Calculated properties

crystal  symmetry  system  theory  remark  result
monoclinic RuAsTe  P21/c  -  r²SCAN  without LO-TO splitting  top zone-centre optical mode 294 cm⁻¹
monoclinic Au-Ag compound Au3Ag2  C2/m  +2.4% biaxial strain in the (001) plane  GGA-PBEsol  -  near-Fermi-level density of states (DOS, window half-width ≈ 0.2 eV) 0.261 states/eV per atom; average of the two in-plane principal stresses (tension taken as positive) 2.546 GPa
tetragonal strontium zinc gallium silicide SrZn2GaSi  I4mm  +2.4% uniaxial strain along [100]  HSE12s  -  near-Fermi-level density of states (DOS, window half-width ≈ 0.2 eV) 0.213 states/eV per atom; energy relative to the unstrained structure 3.957 meV/atom; axial stress under uniaxial loading (tensile positive) 2.546 GPa
orthorhombic chromium boride CrB4  Pnnm  -  PET-OMAD-S (machine-learned potential)  -  Debye temperature from elastic constants 1267 K
Ga4N3P  I-42m  -  GGA-PBEsol  -  V/N 13.3 Å³ per atom
tetragonal strontium lead selenide SrPbSe2  P4/mmm  -  r²SCAN  -  unit-cell parameter a 4.403 Å; lattice parameter c 6.218 Å; density ρ 6.235 g/cc; mean NN distance 3.109 Å
Ti4N5  I4/m  -  MS-B86bl  -  near-Fermi-level density of states (DOS, window half-width ≈ 0.2 eV) 0.220 states/eV per atom
Mn3GaN  Pm-3m  -  HSE  without LO-TO splitting  top zone-centre optical mode 510 cm⁻¹
tetragonal Ca-Cu-Sn compound CaCuSn  P4/nmm  -  DFT-LDA  -  V/N 21.6 Å³ per atom
hexagonal Ta6GeSi2  P-62m  -  GGA-PBEsol  -  density ρ 13.80 g/cc; mean NN distance 2.618 Å; unit-cell parameter a 7.062 Å; lattice parameter c 3.383 Å; Ta-site bond distance averaged over the first neighbor shell 2.799 Å
rhombohedral gold indium selenide AuInSe2  R-3m  -  PET-OMat-S (machine-learned potential)  -  elastic constant C44 4.70 GPa; Voigt-Reuss-Hill Poisson ratio ν_VRH 0.399; longitudinal wave velocity of the polycrystalline aggregate 2.913 km s⁻¹; transverse sound velocity v_t of the polycrystalline aggregate 1.195 km s⁻¹; Debye temperature from elastic constants 130.9 K
Ga2S2Te  I41md  -  DFT-LDA  -  V/N 24.4 Å³ per atom